Computed values

Within r2SCAN, a Ga atom (bonded to 5 O; 3.96 Å from the defect) at an O vacancy (charge +2; the missing O was bonded to 2 In, 1 Ga and 1 Zn; nearest metals Zn at 2.5 Å, In at 2.5 Å, Ga at 2.7 Å, In at 2.8 Å and Zn at 3.1 Å) in non-crystalline InGaZnO4 (remark: such values missed their lab check; a learned potential made the glass) is found to have a ⁷¹Ga quadrupole coupling constant (C_Q) of -5.2 MHz and an asymmetry ηQ of the quadrupole coupling tensor of 0.75.
Within a collision-limit estimate on PBE0-D3(BJ), the gas-phase reaction [AlEtCl2]2 → 2 AlEtCl2 (remark: not checked against measurements) is found to have an upper limit of log10 k∞ (k∞ in s⁻¹) at 200 °C of 4.9, an upper limit of log10 k∞ (k∞ in s⁻¹) at 300 °C of 7.5 and an upper limit of log10 k∞ (k∞ in s⁻¹) at 400 °C of 9.4.
An ordered monolayer of the alkyne C20H38 (Si-H* + R-C≡CH → Si-CH=CHR*, R = octadecyl) on H-passivated Si(111) surface with one H per top-layer Si (5.21 molecules per nm², 2 per cell) was studied in r2SCAN+rVV10 on rev-vdW-DF2 geometries (remark: not checked against measurements), where its monolayer formation energy per molecule from the uncoated substrate and the vapor (negative values favorable) equals -2.95 eV.
Within HSE06-D3(BJ)//r2SCAN+rVV10, the ligand transfer F* + Hacac → acac* + HF, which hands acac to a top Hf atom (originally bonded to 5 F and 1 O) on amorphous HfO2 with 6.7 F per nm² (1.19 nm² cell) (remark: not checked against measurements; one patch of a glass that a learned potential made; the surface is metastable, as it has a lower form) is found to have an adsorption energy of the unreacted molecule (negative = exothermic) of -1.62 eV, a ΔE_rxn (separated reactants → adsorbed products, before desorption) of -0.73 eV and an overall reaction energy for the lowest-energy surface structure found, separated reactants to separated products of -0.48 eV.
polar o-Hf0.5Zr0.5O2 with 6.25% of the cations replaced by Ca and 3.12% of the O sites left vacant as compensation ((001) film at -2% biaxial strain, one quasi-random Hf15Zr15Ca2O62 cell) was studied in LDA (remark: not checked against measurements), where its lattice constant a equals 5.097 angstrom, its cell length b equals 4.902 angstrom and its lattice parameter c equals 5.129 angstrom.
The reaction NH2* + tBuCOOH → O2CtBu* + NH3 (tBuCOOH = pivalic acid) on amorphous Si3N4 film surface with NH2 and NH site densities of 4.3 and 4.3 nm⁻², respectively (1.16 nm² cell, gas at 10 Pa) was studied in transition-state theory on ωB97M-V//r2SCAN+rVV10 (remark: r2SCAN+rVV10 missed its lab check on sticking probabilities; its edge-sharing tetrahedra may be unusually reactive; one patch of a glass that a learned potential made; the slab has a lower form), where its Arrhenius activation energy for reaction from the adsorbed state (250 °C) equals 0.78 eV, its log10(k/s⁻¹) from the adsorbed state at 250 °C equals 5.6, its log10 of the reverse rate constant in s⁻¹ at 250 °C equals 5.8 and its log10 of the reaction probability per impingement at T = 250 °C equals -3.1.
SiBrCl3* → SiCl3* + Br* on the Si-terminated Mo3Si(110) surface was studied in RPBE//rev-vdW-DF2 (remark: DFT didn't follow the whole path), where its transition-state energy referenced to the vapor-phase reactant equals 0.78 eV.
wurtzite-type AlN with indium substituted on 8.33% of the cation sites ((0001) film at -2% biaxial strain, one quasi-random Al44In4N48 cell) was studied in PBEsol (remark: the same calculation in r2SCAN+rVV10 missed its lab check), where its ε∞ (E ⊥ c) equals 4.70 and its high-frequency dielectric constant parallel to the c axis equals 4.99.
Within transition-state theory on optB88-vdW//r2SCAN+rVV10, HfCl4 adsorbed on a full inhibitor layer of pivalic acid (bound by tBuCOOH → C5H9O2* + ½ H2; 3.8 per nm²) on Ru(0001) (clean surface) (1.57 nm² cell, gas at 10 Pa) (remark: not checked against measurements; with estimated vibrations) is found to have a log10(θ) at adsorption-desorption equilibrium for the intact molecule, 250 °C, reactions ignored of -6.9.
an isolated pair of neutral Ga and Hf atoms (lowest electronic state found, spin-unrestricted) was studied in scalar-relativistic MP2 (remark: unlike r2SCAN's), where its twice the total spin projection (2S_z) at 0.9 Å equals 1, its twice the total spin projection (2S_z) at 2 Å equals 3 and its twice the total spin projection (2S_z) at 2.2 Å equals 3.
A Ga atom (bonded to 4 O; 3.67 Å from the defect) at an O vacancy holding one H (charge -1; as H on metal; the missing O was bonded to 1 In and 2 Ga; nearest metals Ga at 1.9 Å, In at 2.0 Å, Ga at 2.4 Å, Ga at 3.4 Å and Ga at 3.6 Å) in a-In-Ga-O (cation ratio In:Ga = 1:5) was studied in HSE06 on r2SCAN geometries (remark: such values missed their lab check; a learned potential made the glass; metals trap two of the electrons, and in HSE06 such forms are almost never as stable as charge +1), where its ⁷¹Ga quadrupole coupling constant (C_Q) equals -15.8 MHz.
Mo(HF)(NH) on Mo/N-terminated β-Mo2N(001) was studied in rev-vdW-DF2 (remark: this method missed its lab check; some starts fell apart, so it may be short-lived), where its formation energy ΔEf with respect to solid molybdenum and gaseous HF, NH3 and H2 equals 0.38 eV.
Within HSE06, Ca2InN [Cmcm] (r2SCAN structure, axes a < c < b) is found to have a (ρ₀λ)_a, constant mean free path of 19.4 ×10⁻¹⁶ Ω m², a ρ₀λ product along b (constant mean free path approximation) of 619 ×10⁻¹⁶ Ω m², a c-axis ρ₀λ figure of merit in the constant-mean-free-path approximation of 35.0 ×10⁻¹⁶ Ω m² and a ρλ product (constant mean free path, from the direction-averaged conductivity) of 36.7 ×10⁻¹⁶ Ω m².
missing oxygen atom in amorphous In-Zn oxide with an In-to-Zn atomic ratio of 1:1 (mean over samples, Fermi level at the conduction band minimum, against ½O2) was studied in HISS (remark: a learned potential made the glass; not checked against measurements), where its lowest defect formation energy over all sites, charge state +2 equals 2.41 eV and its lowest defect formation energy over all sites, charge state 0 equals 2.54 eV.
C on Y's site in YAG (Y3Al5O12) [Ia-3d] was studied in DD-RSH-CAM (remark: this method missed its lab check on levels), where its emission FWHM at room temperature for hole capture in charge state 0 equals 1.26 eV.
Within LAK on r2SCAN geometries, an In atom (bonded to 6 O; 3.73 Å from the defect) at an O vacancy holding two H (charge +2; as one H on metal and a hydroxyl; the missing O was bonded to 4 In; nearest metals In at 2.1 Å, In at 2.2 Å, In at 2.3 Å, In at 2.3 Å and In at 3.4 Å) in amorphous oxide with a metal composition of In:Ga:Zn = 10:1:1 (remark: such values missed their lab check, which had only other elements; a learned potential made the glass; the sign means little, as η is near 1) is found to have a ¹¹⁵In quadrupolar coupling constant C_Q of -200 MHz.
the F-43m InAs host with silicon incorporated at 3.12% of the arsenic lattice positions (5.6×10²⁰ cm⁻³) (periodic array of neutral dopants, at the undoped r2SCAN+rVV10 lattice, no spin-orbit coupling) was studied in r2SCAN (remark: not checked against measurements), where its number of free holes per dopant atom equals 1.
Within r2SCAN, In segregated at the Σ5 (310)[001] symmetric tilt grain boundary in fcc Cu (substituting on the most compressed Cu site, one solute atom per 0.81 nm²) (remark: this method missed its lab check) is found to have an E_seg relative to a substitutional site in bulk Cu (negative if bound) of -0.25 eV.
Within CCSD(T)//ωB97X-D3(BJ), the gas-phase addition WOF4 + N2H4 → W(NH2NH)(OH)F4 (remark: not checked against measurements) is found to have an enthalpy of reaction at 298 K of -20.8 kJ mol⁻¹.
the reaction Ir(CH2CHCHCH2)(Cp)* → Ir(Cp)* + CH2CHCHCH2* on Ir(111) was studied in RPBE//rev-vdW-DF2 (remark: this method puts whole depositions too far uphill), where its reaction energy at infinite separation of the adsorbed species equals -2.45 eV.
Within r2SCAN, brittle cleavage parallel to the (110) crystallographic plane of TiSi2 [Fddd] (C54 structure, axes b < a < c, cut between atomic planes 0.72 Å apart, with Si outermost on both sides) is found to have a dangling-bond density of the as-cut surface of 54.3 per nm² and a longitudinal elastic constant normal to the plane of 311 GPa.
An O atom (neighbours Zn at 1.96 Å (which has 3 O), Zn at 1.99 Å (4 O), Zn at 2.03 Å (4 O), Zn at 2.28 Å (5 O); 6.05 Å from the defect) at an O vacancy holding one H (charge 0; as H on metal; the missing O was bonded to 1 In and 2 Zn; nearest metals Zn at 1.8 Å, In at 2.2 Å, Zn at 2.5 Å, Zn at 2.8 Å and Zn at 3.0 Å) in amorphous In-Ga-Zn oxide (In:Ga:Zn = 1:3:6) was studied in LAK on r2SCAN geometries (remark: not checked against measurements; a learned potential made the glass; it may ionize in a larger cell; this form is never the stable one in HSE06), where its isotropic component of the ¹⁷O hyperfine tensor equals -45.3 MHz, its principal ¹⁷O hyperfine coupling constant of smallest magnitude equals -39.0 MHz, its intermediate-magnitude principal component of the oxygen-17 hyperfine interaction equals -39.2 MHz and its ¹⁷O hyperfine coupling Azz (largest-magnitude principal value) equals -57.6 MHz.
Within rev-vdW-DF2 on r2SCAN+rVV10 geometries, one N2 molecule in amorphous SiO2 (at one cell's bottleneck, in a ring of 9 Si and 9 O atoms, centred 2.23 Å from the nearest atom of the undisturbed glass, closest contact N to O 2.60 Å) (remark: not checked against measurements; a learned potential made the glass) is found to have a permeation barrier (highest point on the lowest-barrier path through the glass, relative to the free gas) of 1.03 eV and an activation energy for diffusion, from the most stable site to the top of the easiest path through the glass of 1.34 eV.
Al0.67Sc0.33N, layered hexagonal, buckling suppressed by constraint, In dopant on 16.7% of cation sites (stress-free, one quasi-random Al24Sc16In8N48 cell) was studied in r2SCAN+rVV10, where its cell volume normalised by the number of cation sites equals 23.44 Å³ and its unit-cell c/a ratio equals 1.264.